Computed values

1. Cu₂SnCl₆ [R3, No. 146], +3% biaxial strain in the (0001) plane, other dimensions held: r2SCAN+D3(BJ)-ATM+SOC energy relative to the unstrained cell 8.054 meV/atom, mean in-plane stress, positive in tension 1.733 GPa
2. NaAgAl₂S₄ [I4̄, No. 82], +2% biaxial strain in the (001) plane: PBEsol energy relative to the unstrained cell 2.166 meV/atom, mean in-plane stress, positive in tension 0.798 GPa
3. TiO₂-II, -1.5% biaxial strain in the (001) plane, other dimensions held: r2SCAN energy relative to the unstrained cell 7.599 meV/atom, mean in-plane stress, positive in tension -8.247 GPa
4. zinc-blende BP [F4̄3m, No. 216], +2% uniaxial strain along [110]: r2SCAN energy relative to the unstrained cell 5.589 meV/atom, uniaxial stress, positive in tension 7.545 GPa
5. Sn₅S₂Se₂Te [R3m, No. 160], -2.4% biaxial strain in the (10-10) plane: PBEsol energy relative to the unstrained cell 7.976 meV/atom, mean in-plane stress, positive in tension -2.050 GPa
6. YSc₂InN [P4/mmm, No. 123], +1.5% uniaxial strain along [110]: PET-OMAD-S (machine-learned potential) energy relative to the unstrained cell 2.643 meV/atom, uniaxial stress, positive in tension 3.010 GPa
7. BiTlF₆ [R3̄, No. 148], +1.2% biaxial strain in the (10-10) plane: PBEsol energy relative to the unstrained cell 0.490 meV/atom, mean in-plane stress, positive in tension 0.330 GPa
8. TiGeO4 [Cmmm], +0.75% uniaxial strain along [001]: r2SCAN energy relative to the unstrained cell 0.694 meV/atom, uniaxial stress, positive in tension 3.150 GPa
9. InGa₃As₄ [Pmm2, No. 25], +0.5% biaxial strain in the (010) plane: vdW-DF3-opt2 energy relative to the unstrained cell 0.479 meV/atom, mean in-plane stress, positive in tension 0.610 GPa
10. β-BeO, +2.4% biaxial strain in the (100) plane, other dimensions held: PBEsol energy relative to the unstrained cell 12.04 meV/atom, mean in-plane stress, positive in tension 11.20 GPa
11. tetradymite-type Sb₂SeTe₂, +4.5% shear strain between [1-100] and [0001]: optPBE-vdW energy relative to the unstrained cell 2.309 meV/atom, shear stress 0.437 GPa
12. In₃GaS₃Se₃ [R3, No. 146], -3% biaxial strain in the (0001) plane: LDA energy relative to the unstrained cell 19.85 meV/atom, mean in-plane stress, positive in tension -4.857 GPa
13. LaFClI [R3m, No. 160], +1.5% biaxial strain in the (0001) plane, other dimensions held: r2SCAN+D3(BJ) energy relative to the unstrained cell 4.934 meV/atom, mean in-plane stress, positive in tension 1.837 GPa
14. weberite-type La₃TaO₇, -0.5% uniaxial strain along [100]: r2SCAN energy relative to the unstrained cell 0.205 meV/atom, uniaxial stress, positive in tension -0.880 GPa
15. BaAl2O4 [C2], -1.2% uniaxial strain along [001]: r2SCAN (remark: doubtful) energy relative to the unstrained cell 1.379 meV/atom, uniaxial stress, positive in tension -2.449 GPa
16. Nb₂AsP [Pc, No. 7], +5.4% shear strain between [100] and [010]: vdW-DF3-opt1 energy relative to the unstrained cell 11.64 meV/atom, shear stress 4.214 GPa
17. SnGe₂Si₅ [P4̄2m, No. 111], -1% uniaxial strain along [001]: r2SCAN energy relative to the unstrained cell 0.812 meV/atom, uniaxial stress, positive in tension -1.107 GPa
18. K2NiF4-type Rb₂MgF₄ [I4/mmm, No. 139], +3% uniaxial strain along [100]: AM05 energy relative to the unstrained cell 2.428 meV/atom, uniaxial stress, positive in tension 1.716 GPa
19. In2Ti2O7 [C2/m], -3% biaxial strain in the (001) plane: MACE-MPA-0 (machine-learned potential) energy relative to the unstrained cell 16.53 meV/atom, mean in-plane stress, positive in tension -6.349 GPa
20. TaMo₅ [Cmmm, No. 65], +1% biaxial strain in the (001) plane: PET-OMAD-S (machine-learned potential) energy relative to the unstrained cell 3.255 meV/atom, mean in-plane stress, positive in tension 3.284 GPa
21. BaCF [C2/m], +2.4% biaxial strain in the (001) plane: r2SCAN+D3(BJ)-ATM energy relative to the unstrained cell 5.699 meV/atom, mean in-plane stress, positive in tension 1.734 GPa
22. AuAlS₂ [P2/c, No. 13], +0.75% uniaxial strain along [001]: PBEsol energy relative to the unstrained cell 0.362 meV/atom, uniaxial stress, positive in tension 0.834 GPa
23. LiSr₂AgO₄ [P4/mmm, No. 123], -1.5% uniaxial strain along [001]: r2SCAN+rVV10 energy relative to the unstrained cell 1.609 meV/atom, uniaxial stress, positive in tension -2.531 GPa
24. rhombohedral perovskite LaAlO₃, -1.6% uniaxial strain along [0001]: r2SCAN energy relative to the unstrained cell 3.521 meV/atom, uniaxial stress, positive in tension -6.515 GPa
25. AgCuAl2Te4 [I-4], +3% biaxial strain in the (100) plane: r2SCAN energy relative to the unstrained cell 9.704 meV/atom, mean in-plane stress, positive in tension 1.743 GPa
26. two-layer pseudowollastonite (CaSiO₃), +2% biaxial strain in the (001) plane: PBEsol energy relative to the unstrained cell 3.488 meV/atom, mean in-plane stress, positive in tension 2.078 GPa
27. Ca2Cu2AsSb [P-6m2], -1.2% biaxial strain in the (10-10) plane: HSE06 energy relative to the unstrained cell 2.474 meV/atom, mean in-plane stress, positive in tension -1.530 GPa
28. CdCN₂ [R3̄m, No. 166], -1.5% biaxial strain in the (11-20) plane: PET-OMat-S (machine-learned potential) energy relative to the unstrained cell 3.269 meV/atom, mean in-plane stress, positive in tension -2.567 GPa
29. ZnTiO₃ [Cmc2₁, No. 36], +3% uniaxial strain along [010], other dimensions held: SevenNet-0+D3(BJ) (machine-learned potential) energy relative to the unstrained cell 5.031 meV/atom, uniaxial stress, positive in tension 4.906 GPa
30. Nb₄VCrC₂N₄ [Cm, No. 8], +3% biaxial strain in the (100) plane: PET-OMAD-S (machine-learned potential) energy relative to the unstrained cell 36.30 meV/atom, mean in-plane stress, positive in tension 18.31 GPa
31. SrMg2N2 [P-3m1], +2% biaxial strain in the (0001) plane: vdW-DF energy relative to the unstrained cell 6.804 meV/atom, mean in-plane stress, positive in tension 3.470 GPa
32. FeMn₃B₂ [Fmm2, No. 42], -1% biaxial strain in the (001) plane: PET-OMat-S (machine-learned potential) energy relative to the unstrained cell 2.130 meV/atom, mean in-plane stress, positive in tension -3.886 GPa